Computed values

When the C_Si defect near the polar-face SiO2/4H-SiC interface (depth 2.1 Å in a-SiO2 from interface 1 with the Si face (0001) of 4H-SiC, site with 4 O neighbours) is calculated with HSE06 (remark: one site in one model; one charge is only metastable; includes a wider rearrangement of the stack; this method missed its lab check; includes rebonding), the vertical level above valence band of 4H-SiC (charge +1 to 0) is 1.31 eV, the relaxation energy after the vertical transition (charge +1 to 0) is 2.68 eV and the mass-weighted displacement ΔQ between the charge states (+1/0) is 17.3 amu^½ Å.